First-principles data

[GGA-PBEsol] Hf2ZrN4 [C2/m] (remark: doubtful: two programs disagree under PBEsol): mh* (harmonic average over directions) = 0.988 m₀
[PET-OMat-S (machine-learned potential)] Cd4ZnS2Se3 [Imm2]: B0 = 49 GPa
[DFT-LDA] Y3PdZn2 [P-3m1]: average DOS within approximately ±0.2 eV of the Fermi level = 0.567 states/eV per atom
[SevenNet-0 (machine-learned potential)] Zr4ZnSiC2 [P-6m2]: atomic volume = 16.8 Å^3/atom